Calculated properties

* 4H-BaMn2O6Sr: r2SCAN+U formation energy -2.52 eV/atom